## bare Cu(111) versus β-Si3N4(0001) with 6.0 OH and 6.0 NH per nm², initial uptake of HfCl4 after the inhibitor bis(dimethylamino)dimethylsilane (100 Pa; a layer with a one-molecule gap in each cell wherever it stays), partial pressure of the precursor: 10 Pa
transition-state theory on optB88-vdW//r²SCAN+rVV10 (no better than guessing on published processes) results
remark: r2SCAN+rVV10 missed its lab check on sticking probabilities; first steps on ideal surfaces, not a film's selectivity; the limits are for a further step that takes 1 s or no time; the slab has a lower form; this approach missed its lab check on selectivity; uptake on hydroxylated Si3N4 is rough
lower bound of log10 of the Cu(111)-to-hydroxylated-Si3N4 uptake-rate ratio at 150 °C: -8.1
lower bound of log10 of the Cu(111)-to-hydroxylated-Si3N4 uptake-rate ratio at 250 °C: -9.6
lower bound of log10 of the Cu(111)-to-hydroxylated-Si3N4 uptake-rate ratio at 350 °C: -10.6
upper bound of log10 of the Cu(111)-to-hydroxylated-Si3N4 uptake-rate ratio at 150 °C: 0.0
upper bound of log10 of the Cu(111)-to-hydroxylated-Si3N4 uptake-rate ratio at 250 °C: 2.2
upper bound of log10 of the Cu(111)-to-hydroxylated-Si3N4 uptake-rate ratio at 350 °C: 2.6

## CO-covered N/Ti-terminated TiN(100), 1.07 nm² of surface per periodic cell
rev-vdW-DF2 results
work function at a coverage of 0.9 per nm²: 3.45 eV
mean atoms-in-molecules (Bader) net charge per adsorbate at 0.9 per square nanometre: -0.27 e
work function at a coverage of 3.7 per nm²: 3.99 eV
mean atoms-in-molecules (Bader) net charge per adsorbate at 3.7 per square nanometre: -0.23 e
work function at a coverage of 5.6 per nm²: 4.23 eV
mean atoms-in-molecules (Bader) net charge per adsorbate at 5.6 per square nanometre: -0.22 e

## orthorhombic ZrAu4 (space group Pnma), r2SCAN-optimized geometry with lattice parameters b < a < c
HSE06 results
ρ₀λ product along a (constant mean free path approximation): 24.7 ×10⁻¹⁶ Ω m²
ρλ along the b axis at constant λ: 15.8 ×10⁻¹⁶ Ω m²
resistivity–mean free path product for transport along c, constant-λ approximation: 26.8 ×10⁻¹⁶ Ω m²
resistivity-mean free path product ρλ in the constant-λ approximation (from the orientationally averaged conductivity): 21.3 ×10⁻¹⁶ Ω m²

## iodine adatom on a free-standing trigonal-prismatic (2H) WSe2 monolayer
HSE06 results
remark: such sites, shapes and spins missed their lab check
μ_spin, net, at charge +1: 0.0 Bohr magnetons
nearest-neighbor distance of the I atom (to Se) in the +1 charge state: 2.54 angstrom
elevation of the iodine atom above the sheet's outer plane of atoms with charge +1: 2.41 angstrom
q_Bader(I), charge state +1: 0.07 e
μ_spin, net, at charge 0: 1 Bohr magnetons
nearest-neighbor distance of the I atom (to Se) in the 0 charge state: 3.01 angstrom

## the reaction SiH2I2* → SiH2I* + I* on Si-terminated NiSi2(111)
rev-vdW-DF2 results
remark: this method missed its lab check
activation barrier relative to the adsorbed reactant: 0.24 eV
E_a,app (from the gas-phase reactant): -0.30 eV

## pristine (010) facet of β-phase Ga2O3, C atom (in C5HF6O2; bonded to O and 2 C) of reacted hexafluoroacetylacetone (enol) (split into C5HF6O2 (on Ga and O) and H (on O)), adsorbed at a surface density of 0.73 × 10¹⁴ per cm²
r²SCAN ΔSCF on r²SCAN+rVV10 geometries results
remark: not checked against measurements; the surface is metastable, as it has a lower form; other products may be lower
initial-state part of the C 1s shift (relative to C bonded to O and 2 C in gaseous Hhfac, 1.31, 1.36 and 1.52 Å from its heavy neighbours): 0.27 eV

## CCH2CH2CCCHCHC* dissociation into CCH2CH2C* and CCHCHC* on Ir(111)
RPBE//rev-vdW-DF2 results
remark: not checked against measurements
ΔE_r (each adsorbed species calculated separately): -0.23 eV

## SiO2 on Si0.75Ge0.25(110) strained to Si, Si dangling bond (backed by three Si, a centre of the Pb family) near the interface, 0.7 Å into the Si0.75Ge0.25 from interface 2, total charge +1, reaction: Si-H + H on an anion → bare Si + H2
HISS + transition-state theory with a kT/h prefactor results
remark: one path at one site in one model; the H2 is bound to the site; an end point may not be fully relaxed; the same calculation in HSE06 missed its lab check
log10 k_f (k_f in s⁻¹, ZPE-corrected) at 125 °C: 6.6
log10 k_f (k_f in s⁻¹, ZPE-corrected) at 400 °C: 9.4

## amorphous SiO2 with 4.1 OH per nm², H2O adsorbed on a full inhibitor layer of pivalic acid (bound by tBuCOOH + OH* → C5H9O2* + H2O; 2.8 per nm²), 1.45 nm² cell
r²SCAN+rVV10 results
remark: this method missed its lab check on layers' densities and losses; one patch of a glass that a learned potential made; the slab has a lower form
energy of molecular adsorption, with negative values meaning bound: -0.50 eV

## interstitial O in a stack of monoclinic HfO2(010) between W(110) electrodes with 5.6 more O per nm², in monoclinic HfO2, 9.7 Å from the outermost electrode plane at interface 1, 9.4×10¹³ cm⁻²
LAK results
remark: one site in one model; includes a wider rearrangement of the stack; a lone defect's would differ; only one void was searched; not checked against measurements
formation energy with E_F at the electrode Fermi level, relative to O2 molecules: -1.36 eV

## a Si dangling bond (backed by two C and one N) near the interface of nitrided SiO2 on 4H-SiC(11-20), 0.6 Å into the 4H-SiC from interface 2, total charge 0, reaction: Si• + HF → Si-F + H
RPBE results
remark: one path at one site in one model; not checked against measurements
ΔE_IS vs. DB⁰ + HF(g): 0.91 eV
saddle-point energy relative to the neutral dangling bond and HF at infinite separation: 1.52 eV
formation energy of the final state from the neutral dangling bond and gas-phase HF: 0.08 eV
reaction energy at infinite separation of reactants and products: -0.17 eV

## GaN, complex of a B-on-Ga substitution and a missing Ga atom (BGa–VGa), charge 0, spin 3/2, about C1 symmetry, nucleus: N with 3 Ga at 1.92 to 1.94 Å, 3.91 Å from the atom with the most spin
DD-PBE0 on HSE06 geometries results
¹⁴N Fermi contact hyperfine constant: 10.8 MHz
axial part b of the ¹⁴N hyperfine interaction (A∥ = a_iso + 2b): 11.9 MHz
¹⁴N NQCC: 3.71 MHz
∫(ρ↑ − ρ↓) dV over the atom's Voronoi cell: 0.775 electrons